WC gives LiICl$_{2}$ [P6$_{3}$/mmc] a hole mass (harmonic mean over directions) of 0.910 m_e.

GFN1-xTB (tight binding) predicts that Al$_{5}$As$_{4}$Sb [I$\bar{4}$m2] has a lowest optical phonon at the zone centre (negative if imaginary) of -35.17 cm⁻¹.

PBEsol predicts that PGaSO$_{6}$ [P312] has a hole mass (harmonic mean over directions) of 0.477 m_e.

HSE06 predicts that GaAl$_{3}$As$_{2}$PSb [Pm] (+0.5% biaxial strain parallel to (001)) has a lowest optical phonon at the zone centre (negative if imaginary) of 60.29 cm⁻¹.

HISS gives IrIn$_{6}$ [P4/mmm] (+3% (110) biaxial strain, out-of-plane dimension fixed) a calculated band gap of 0.0 eV.

HSE06 gives AlLuY2S6 [R3, no. 146] (using the Y2ScAlS6 cell parameters) a calculated band gap of 3.1 eV.

LDA predicts that Cu$_{2}$CdPbS$_{2}$Te$_{2}$ [Fmm2] (at 2 GPa) has a volume of 24 Å³/atom.

optPBE-vdW predicts that TaAlB [Cmcm] (in the unit cell of MoAlB) has a density of states within about 0.2 eV of the Fermi level of 0.349 states/eV per atom.

PBEsol predicts that BeCdSSe [Pmm2] has a mean electron mass of 0.18 m_e.

r²SCAN predicts that Rh$_{3}$Cu [P4/mmm] has a phonon-limited resistivity at 300 K of 7 μΩ cm.

MGGAC gives AuRhSe$_{2}$ [R$\bar{3}$m] a mean electron mass of 0.33 m_e.

HSE06 predicts that Ag$_{2}$Zn$_{3}$ [P$\bar{3}$m1] has an energy of formation of 0.0 eV/atom.

HSE12s predicts that ZnPb3Te4 [R3m] has a calculated band gap of 0.9 eV.

r²SCAN gives Ir$_{3}$Ga$_{2}$Al [P4/mmm] (+1.5% biaxial strain parallel to (001)) (remark: without LO-TO splitting) a top optical phonon of 355 cm-1.

rVV10 predicts that ZrReS$_{4}$ [Cm] has a bulk modulus of 50 GPa.

PET-OMat-S (machine-learned potential) gives TaTiNbAu [P4mm] (in the unit cell of HfTiNbAu) a lowest optical phonon at the zone centre (negative if imaginary) of 79.04 cm⁻¹.